First-principles data

| Crystal | Space group | System | Functional | Result |
|---|---|---|---|---|
| RbWCl₆ | R3̄m, no. 166 | (112̄0) facet, film thickness 14.2 Å | r²SCAN | average nearest-neighbor distance ⟨dNN⟩ 2.468 angstrom; separation of the film's two opposite outermost atomic planes 12.92 angstrom; minimum interatomic distance 2.314 angstrom |
| MoPd4 | R-3m | neutral Mo vacancy, 35-atom cell, Pd-rich | GGA-PBEsol | defect formation enthalpy ΔHf 1.24 eV |
| Ta₄SbS₇ | P6̄m2, no. 187 | intermediate defect pair | HSE06+D3(BJ) | mean density of states in a window of roughly ±0.4 eV centred on EF 0.385 states/eV per atom |
| SnS₂ | R3̄m, no. 166 | B(Sn) defect (site 1 of 2), site fraction 1/12 | GGA-PBEsol | total magnetization of the cell 1 μ_B; maximum site-projected spin moment 0.461 μ_B |